First-principles data

## Pa2S5 (protactinium sulfide) in C2/c, monoclinic
r2SCAN shifted to the HSE06 gap results
refractive index along the b axis at 589 nm: 4.32
refractive index n for 589 nm light polarised normal to (001): 4.35
a-axis refractive index at 589 nm: 4.86

## In(NH3)(NH2)F2 in P21/c, monoclinic
r2SCAN+rVV10 shifted to the HSE06 gap results
index of refraction along c at a wavelength of 589 nm: 1.60
refractive index at 589 nm normal to the bc plane: 1.61
refractive index along the b axis at 589 nm: 1.63

## Rb2CeCl8 (rubidium cerium chloride) in C2/m, monoclinic
r2SCAN+rVV10 shifted to the HSE06 gap results
refractive index along the b axis at 589 nm: 1.71
589 nm refractive index along an indicatrix axis inclined at 16° to a: 1.74
589 nm refractive index for polarization 38° off the c-axis: 2.01

## Ba2NbVO6 (barium niobium vanadium oxide) in I4/mmm, tetragonal
r2SCAN+U shifted to the HSE06 gap results
ordinary refractive index at 589 nm: 2.36
index of refraction along c at a wavelength of 589 nm: 2.35

## ScRhCl6 (scandium rhodium chloride) in C2, monoclinic
r2SCAN+rVV10 shifted to the HSE06 gap results
refractive index n for 589 nm light polarised normal to (001): 2.05
a-axis refractive index at 589 nm: 2.13
refractive index along the b axis at 589 nm: 2.14

## K4V2O5S2 in C2/m, monoclinic
r2SCAN shifted to the HSE06 gap results
RI at 589 nm (close to the ab-plane normal): 1.86
refractive index along the b axis at 589 nm: 1.92
589 nm refractive index along an indicatrix axis inclined at 8° to a: 2.26

## C4H7N3O in P21/c, monoclinic
r2SCAN+rVV10 shifted to the HSE06 gap results
refractive index along the b axis at 589 nm: 1.58
a-axis refractive index at 589 nm: 1.65
refractive index n for 589 nm light polarised normal to (001): 1.75

## Na2Eu(CO3)F3 in Pbca
r2SCAN shifted to the HSE06 gap results
a-axis refractive index at 589 nm: 1.49
refractive index along the b axis at 589 nm: 1.67
index of refraction along c at a wavelength of 589 nm: 1.71